{"formula": "HfF₄(100) surface with one added formula unit of HfF₄", "case": "reaction Hf* + F* + C2H6(g) → Hf(C2H5)* + HF(g) at the added Hf atom (originally bonded to 6 F), 1.52 nm² cell", "xc": "RPBE//r2SCAN+rVV10", "remark": "not checked against measurements", "reaction energy of the ligand's uptake [eV]": 2.46}
{"formula": "hydroxylated wurtzite ZnO(0001), with 5.6 bridging OH per nm²", "case": "reaction O-H* + O-ZnEt* → (O)2Zn* + C2H6 (later ligand exchange; following O-H* + ZnEt2 → O-ZnEt* + C2H6; the grafted Zn is bonded to one O and one OH of the surface), 1.08 nm² cell", "xc": "r2SCAN+rVV10", "remark": "may be largely strain; the polar slab has an unscreened field", "zero-point correction to the reaction energy (to the separated products) [eV]": 0.00}